HSE run on rhombohedral barium yttrium rhenium oxide Ba4YRe2O12 (R-3m) finished: largest unsigned sphere-projected magnetic moment among rhenium sites = 0.22 μB
HSE run on monoclinic yttrium manganese chromium oxide YMnCrO5 (P2_1/c) finished: largest unsigned sphere-projected magnetic moment among manganese sites = 3.26 μB, largest unsigned sphere-projected magnetic moment among chromium sites = 1.78 μB